amorphous InGaZnO4, Ga atom (bonded to 4 O; 2.92 Å from the defect) at an O vacancy holding one H (charge +1; as H on metal; the missing O was bonded to 1 In, 1 Ga and 1 Zn; nearest metals Zn at 1.9 Å, Ga at 2.0 Å, In at 2.2 Å, Ga at 2.6 Å and Ga at 2.9 Å) by r²SCAN (remark: not checked against measurements; a learned potential made the glass; without the cell's charged background, about 0.2 eV higher per unit of positive charge; with the core hole its sign may differ) -> initial-state Ga 1s binding-energy shift (relative to its element's mean in the defect-free film) 0.03 eV, initial-state Ga 1s binding-energy shift (relative to the same atom without the defect) 0.09 eV
6-atom Ti cluster supported on α-cristobalite SiO2(101) with a single-silanol density of 4.9 nm⁻², putative global minimum, unreacted with the surface by rev-vdW-DF2 (remark: the same calculation in r2SCAN+rVV10 missed its lab check; may include a change of the surface itself; rests on an intact structure that is metastable against reacting with the surface; the program warned about an electronic state) -> energy to detach one atom as an isolated adatom 2.59 eV
diamond cubic Si, N_i-As_Si associate, charge +1, spin 1/2, about C1 symmetry, nucleus: Si with 4 Si at 2.36 to 2.45 Å, 5.67 Å from the atom with the most spin by DD-PBE0 on HSE06 geometries (remark: this charge is never the stable one; the isotropic part lacks core polarization) -> isotropic ²⁹Si hyperfine coupling a -83.8 MHz, axial ²⁹Si hyperfine coupling b (A∥ = a + 2b) -6.74 MHz